Calculated properties

Cu2MoO4 (space group I4_1/a); r²SCAN+U; net magnetic moment μ 0.00 μB per atom
CaBeGe (space group P6_3/mmc); DFT-r2SCAN; lowest Grüneisen coefficient of Brillouin-zone-centre vibrations with frequencies exceeding 50 cm⁻¹ 0.52; highest zone-centre vibrational wavenumber excluding the longitudinal-optical (LO) shift 437 cm⁻¹; B (hydrostatic compression) 62 GPa
ThCoSb (space group F-43m); DFT-r2SCAN; ΔE_f -0.69 eV per atom
Ni2GeO4 (space group Fd-3m), temperature: 300; r²SCAN+U; four-phonon contribution to the total scattering rate of heat-carrying phonons at 300 K (BTE, r2SCAN+U) 2.9 %; MFP above which phonons contribute half of κ_L at 300 K from the Boltzmann transport equation with r²SCAN+U 173.4 nm; enhancement of lattice thermal conductivity by isotopic purification at 300 K (r2SCAN+U) 3.4 %